[GGA-PBEsol] tetragonal Ag₃PtSc₄ in P4/mmm: elastic stiffness constant C33 = 126.2 GPa, elastic stiffness constant C44 = 49.10 GPa, Voigt-Reuss-Hill Poisson ratio ν_VRH = 0.350, polycrystalline longitudinal sound velocity = 4.400 km/s, transverse wave speed cT in a polycrystalline solid = 2.112 km/s, Debye temperature derived from elastic moduli = 265.9 K
[HSE06 hybrid DFT] trigonal Al₃As₂B₃Sb₄ in P3m1: elastic stiffness constant C33 = 193.8 GPa, elastic stiffness constant C44 = 41.33 GPa, Voigt-Reuss-Hill Poisson ratio ν_VRH = 0.240, Vickers hardness predicted by an empirical model = 7.351 GPa, polycrystalline longitudinal sound velocity = 5.446 km/s, transverse wave speed cT in a polycrystalline solid = 3.183 km/s
[HSE06 hybrid DFT] trigonal C₃Mo₂Ta₄ in P3m1, lattice fixed to that of Ta₄Cr₂C₃: elastic stiffness constant C33 = 700.6 GPa, elastic stiffness constant C44 = 183.0 GPa, Voigt-Reuss-Hill Poisson ratio ν_VRH = 0.283, polycrystalline longitudinal sound velocity = 6.697 km/s, transverse wave speed cT in a polycrystalline solid = 3.687 km/s, Debye temperature derived from elastic moduli = 529.5 K
[r2SCAN meta-GGA] Sc2CuAl3 in P3m1: elastic stiffness constant C33 = 86.77 GPa, elastic stiffness constant C44 = 74.02 GPa, Voigt-Reuss-Hill Poisson ratio ν_VRH = 0.204, polycrystalline longitudinal sound velocity = 6.713 km/s, transverse wave speed cT in a polycrystalline solid = 4.091 km/s, Debye temperature derived from elastic moduli = 517.0 K
[r2SCAN meta-GGA] zeta-C₃Ta₄: elastic stiffness constant C33 = 550.9 GPa, elastic stiffness constant C44 = 172.7 GPa, Voigt-Reuss-Hill Poisson ratio ν_VRH = 0.245, polycrystalline longitudinal sound velocity = 6.116 km/s, transverse wave speed cT in a polycrystalline solid = 3.556 km/s, Debye temperature derived from elastic moduli = 509.2 K
[HSE06 hybrid DFT] trigonal InNi₂PdSb in P3m1: elastic stiffness constant C33 = 207.1 GPa, elastic stiffness constant C44 = 48.00 GPa, Voigt-Reuss-Hill Poisson ratio ν_VRH = 0.350, polycrystalline longitudinal sound velocity = 4.518 km/s, transverse wave speed cT in a polycrystalline solid = 2.172 km/s, Debye temperature derived from elastic moduli = 286.9 K
[GGA-PBEsol] rhombohedral Cu₃Se₂ in R32: elastic stiffness constant C33 = 109.7 GPa, elastic stiffness constant C44 = 20.71 GPa, Voigt-Reuss-Hill Poisson ratio ν_VRH = 0.377, polycrystalline longitudinal sound velocity = 4.027 km/s, transverse wave speed cT in a polycrystalline solid = 1.791 km/s, Debye temperature derived from elastic moduli = 237.9 K
[r2SCAN meta-GGA] trigonal Cd₃S₂Se₄Zn₃ in P3m1: elastic stiffness constant C33 = 114.5 GPa, elastic stiffness constant C44 = 16.76 GPa, Voigt-Reuss-Hill Poisson ratio ν_VRH = 0.344, polycrystalline longitudinal sound velocity = 4.144 km/s, transverse wave speed cT in a polycrystalline solid = 2.019 km/s, Debye temperature derived from elastic moduli = 232.5 K
[r2SCAN meta-GGA] rhombohedral AuIO₂Sr₂ in R3̄m, lattice fixed to that of Ba₂AuO₂I: elastic stiffness constant C33 = 50.59 GPa, elastic stiffness constant C44 = 10.03 GPa, Voigt-Reuss-Hill Poisson ratio ν_VRH = 0.234, polycrystalline longitudinal sound velocity = 2.883 km/s, transverse wave speed cT in a polycrystalline solid = 1.700 km/s, Debye temperature derived from elastic moduli = 182.9 K
[r2SCAN meta-GGA] rhombohedral BiCl₆In in R3̄: elastic stiffness constant C33 = 48.81 GPa, elastic stiffness constant C44 = 22.30 GPa, Voigt-Reuss-Hill Poisson ratio ν_VRH = 0.246, polycrystalline longitudinal sound velocity = 3.353 km/s, transverse wave speed cT in a polycrystalline solid = 1.945 km/s, Debye temperature derived from elastic moduli = 214.2 K
[BEEF-vdW] trigonal CI₂Y₂ in P3̄m1: elastic stiffness constant C33 = 26.11 GPa, elastic stiffness constant C44 = 4.22 GPa, Voigt-Reuss-Hill Poisson ratio ν_VRH = 0.267
[HSE06 hybrid DFT] tetragonal Au₂CuSnTe₄ in I4̄2m: elastic stiffness constant C33 = 67.19 GPa, elastic stiffness constant C44 = 24.38 GPa, Voigt-Reuss-Hill Poisson ratio ν_VRH = 0.366, polycrystalline longitudinal sound velocity = 3.147 km/s, transverse wave speed cT in a polycrystalline solid = 1.445 km/s, Debye temperature derived from elastic moduli = 155.4 K